First-principles data

Within r2SCAN+rVV10, a 2D sheet of S<sub>2</sub>Ti (space group P-3m1, no. 164) (2 layers) is found to have a cleavage energy of 0.4 J m-2.

Within DFT (PBEsol), the V<sub>O</sub><sup>0</sup> defect (site 1 of 3) in GeO<sub>8</sub>Si<sub>3</sub> (space group Cmmm, no. 65) (24-atom cell) is found to have an average displacement of first-nearest-neighbor atoms away from the defect site of -0.173 Å and a largest displacement of a host atom of 0.669 Å.

The (010) surface of In2Ga2AlAs5 (space group Cm) (4.1 Å film) was studied in HSE06@PBE, where its IP equals 5.6 eV.

Within r2SCAN meta-GGA, the F<sub>O</sub> defect (next to 2 Zr) in HfO<sub>4</sub>Zr (space group P-4m2, no. 115) (25% F) (remark: doubtful) is found to have a total magnetic moment per cell of 1 Bohr magnetons.

When GaP0.5As0.5 (alloy, F-43m) is measured, the band gap is 2.05 eV. Within r2SCAN meta-GGA, CuAu-ordered AsGa<sub>2</sub>P (space group P-4m2, no. 115) is found to have a theoretical largest energy gap near the Fermi level of 1.541 eV and a theoretical gap between the highest occupied and lowest unoccupied levels of 1.541 eV.

HfRu2IrO8 (space group P2/m) was studied in DFT (PBE), where its lattice parameter along the a axis equals 4.623 Å, its lattice constant b equals 3.174 Å, its c-axis length equals 9.228 Å and its interaxial angle β in the conventional cell equals 90.05 °.

Within DFT (PBEsol), the V<sub>Sc</sub><sup>0</sup> defect (site 2 of 2) in AlGaN<sub>4</sub>Sc<sub>2</sub> (space group I-4, no. 82) (32-atom cell) is found to have a largest local magnetic moment (spin contribution) of 0.154 Bohr magnetons.

Within SevenNet-0 (machine-learned potential), the Sn<sub>As</sub> defect (site 3 of 4) in As<sub>4</sub>Ga<sub>5</sub>P (space group Cm, no. 8) (1 in 12) is found to have a substitution energy E<sub>sub</sub> of 1.0 eV.

Within DFT-LDA, a (110) surface slab of OZn (about 9 Å thick, with Fe for the outermost Zn) is found to have a WF of 4.0 eV.

Within PBE+D3(BJ), a 2D sheet of orthorhombic OPb (3 layers) is found to have a cleavage energy of 0.4 J m-2.

A 2D sheet of Al<sub>3</sub>GaIn<sub>2</sub>Se<sub>6</sub> was studied in r2SCAN meta-GGA, where its theoretical E<sub>g</sub> equals 2.4 eV.

Within DFT (PBE), TaSnSi8C10 (space group Pm) is found to have a formation energy per atom of 0.0 eV atom⁻¹.